First-principles data

crystal & space group & functional & cohesive energy per atom with spin-orbit coupling (SOC) [eV/atom] \\
\hline
Li2ZnW2O8 & P-1 & r2SCAN meta-GGA & 5.56 \\
F6NaPt & R-3 & r2SCAN meta-GGA & 3.35 \\
Cl8PtS2 & P21/c & r²SCAN+rVV10 & 2.51 \\
C11H14N2O3Pt & P-1 & r²SCAN+rVV10 & 4.74 \\
Hf4La8MgO20 & Pm & r2SCAN meta-GGA & 7.04 \\
anatase-type NOTa & - & r2SCAN meta-GGA & 7.15 \\
HfLiO5P & C2/c & r2SCAN meta-GGA & 6.14 \\
Cu4O5Pt & P2/m & r2SCAN meta-GGA & 4.21 \\